Simulation summary

compound  symmetry  case  theory  magnetic moment [μB/atom]
bcc Fe  Im-3m  (110) surface, 11.8 Å film  DFT (r2SCAN)  2.63
MnLaSi  #129  (100) face, 8.0 Å thin film  DFT (PBEsol)  0.36